Calculated properties

RPBE run on θ-CuAl₂ asymmetric 31° (5̄ 3̄ 4)/(3̄ 2 1) GB with interstitial O, site ranked 29 of 88 from the most stable by a learned potential, 0.91 solute atoms per nm² (remark: not checked against measurements) finished: ΔE_seg relative to the lowest-energy bulk site in CuAl₂ (negative values favor segregation) = 0.70 eV